Calculated properties

| Formula | Symmetry | Case | Theory | Remark | Result |
|---|---|---|---|---|---|
| barium hexafluoroplumbate | R$\bar{3}$ | - | PBEsol | doubtful | harmonic average of the effective mass of holes over crystal directions 7.692 m₀ |
| BiSbWO6 | Cm | - | PBEsol | doubtful | harmonic average of the effective mass of holes over crystal directions 3.588 m₀ |
| Ag2SiSe3 | Cmc21 | - | HLE16 | - | harmonic average of the effective mass of holes over crystal directions 1.054 m₀ |
| Ba5 O5 S1 Sr1 | Cm | - | PBEsol | doubtful | harmonic average of the effective mass of holes over crystal directions 1.290 m₀ |
| LiH3O2 | C2/m | - | SG4 | - | harmonic average of the effective mass of holes over crystal directions 3.325 m₀ |
| aluminium sulphide | Cm | - | HSE06 | - | harmonic average of the effective mass of holes over crystal directions 1.063 m₀ |
| Sr2AgSbO6 | I4/m | - | LDA | doubtful | harmonic average of the effective mass of holes over crystal directions 1.428 m₀ |
| Ba3 Nb4 O15 Sr2 | P3m1 | - | PBEsol | - | harmonic average of the effective mass of holes over crystal directions 1.463 m₀ |
| Ag1 Li3 Lu4 Te8 | P$\bar{3}$m1 | - | r²SCAN | - | harmonic average of the effective mass of holes over crystal directions 0.295 m₀; mixing energy relative to LiLuTe$_2$ and AgLuTe$_2$ in the P$\bar{3}$m1 structure 1.103 meV atom⁻¹ |
| Cs1 I1 O6 Pd1 | P312 | - | r²SCAN+D3(BJ)-ATM | doubtful | harmonic average of the effective mass of holes over crystal directions 4.152 m₀ |
| antimony oxysulfide | Cmc2$_1$ | - | r²SCAN | - | harmonic average of the effective mass of holes over crystal directions 0.439 m₀ |
| Ba1 Sc1 Te3 | C2/m | - | PBEsol | - | harmonic average of the effective mass of holes over crystal directions 0.957 m₀; shear modulus (VRH average) 12.86 GPa; aggregate Young's modulus Y (VRH) 33.49 GPa; ν (Hill average) 0.302; longitudinal acoustic velocity (polycrystalline average) 2.914 km/s |
| Cs2 Ga2 O1 P2 | C2/m | - | OFR2 | - | harmonic average of the effective mass of holes over crystal directions 1.718 m₀ |
| H2 Hf1 Se1 | R$\bar{3}$m | 2D sheet, 1L | r²SCAN+rVV10 | - | harmonic average of the effective mass of holes over crystal directions 0.466 m₀ |
| Cl1 Cs1 F2 | Pnnm | - | r²SCAN+D3(BJ)-ATM | doubtful: it relaxed to a cell whose proportions differ from the given one's by over 8% | harmonic average of the effective mass of holes over crystal directions 4.206 m₀ |
| CO2 | C2 | - | mTASK | doubtful | harmonic average of the effective mass of holes over crystal directions 3.245 m₀ |
| F12 Ni1 V2 | P$\bar{1}$ | 2D sheet, 1L | r²SCAN | doubtful | harmonic average of the effective mass of holes over crystal directions 8.251 m₀ |
| Al5GaSe6 | Cm | - | r²SCAN+D3(BJ) | - | harmonic average of the effective mass of holes over crystal directions 0.458 m₀; shear modulus (VRH average) 18.44 GPa; aggregate Young's modulus Y (VRH) 46.08 GPa; mixing energy relative to GaSe and AlSe in the R$\bar{3}$m structure -5.559 meV atom⁻¹; ν (Hill average) 0.249 |
| scandium(III) selenide | P2$_1$/m | - | r²SCAN | - | harmonic average of the effective mass of holes over crystal directions 0.510 m₀ |
| Cu2 Hf4 La1 N8 Y1 | Amm2 | - | r²SCAN | - | harmonic average of the effective mass of holes over crystal directions 0.606 m₀; shear modulus (VRH average) 123.8 GPa; aggregate Young's modulus Y (VRH) 310.0 GPa; mixing energy relative to LaCuHf$_2$N$_4$ and YCuHf$_2$N$_4$ in the Cmcm structure 3.704 meV atom⁻¹; ν (Hill average) 0.252; longitudinal acoustic velocity (polycrystalline average) 6.130 km/s |
| Ra1 S3 Sr2 | P$\bar{3}$m1 | - | r²SCAN-L | - | harmonic average of the effective mass of holes over crystal directions 0.614 m₀ |
| Ag1 Ga1 P2 S2 Se4 | C2 | - | r²SCAN+D3(BJ) | doubtful | harmonic average of the effective mass of holes over crystal directions 1.012 m₀ |
| PdPtAg2O4 | P2/m | - | r²SCAN | doubtful: the gap is so narrow that the bands may be inverted | harmonic average of the effective mass of holes over crystal directions 0.655 m₀ |
| F6 Ga1 Y1 | Fm$\bar{3}$m | - | r²SCAN | doubtful | harmonic average of the effective mass of holes over crystal directions 3.885 m₀ |
| Be1 Hg3 S4 | P$\bar{4}$3m | - | PBEsol | - | harmonic average of the effective mass of holes over crystal directions 0.865 m₀ |
| Ge4 S2 Se3 Sn1 | R3m | - | r²SCAN | doubtful: the gap is so narrow that the bands may be inverted | harmonic average of the effective mass of holes over crystal directions 0.233 m₀ |
| Ba1 Cd2 Cs2 Te4 | C2/m | - | PBEsol+D3(BJ) | doubtful | harmonic average of the effective mass of holes over crystal directions 0.736 m₀ |
| La1 Na2 S3 Te1 Y1 | Pm | - | r²SCAN | doubtful | harmonic average of the effective mass of holes over crystal directions 0.706 m₀ |
| Ba4 S4 Se3 Te1 | Cm | - | rev-vdW-DF2 | - | harmonic average of the effective mass of holes over crystal directions 0.563 m₀; mixing energy relative to BaSeS and BaTeS in the Cmcm structure 2.582 meV atom⁻¹ |
| C6 Co2 N1 P5 Sr6 | Pm | - | PBEsol | doubtful | harmonic average of the effective mass of holes over crystal directions 1.044 m₀ |
| Ag2 Al1 B1 O4 | I$\bar{4}$ | - | optPBE-vdW | doubtful | harmonic average of the effective mass of holes over crystal directions 3.284 m₀ |
| Ga3 S2 Se1 | Cm | - | TM | - | harmonic average of the effective mass of holes over crystal directions 0.413 m₀ |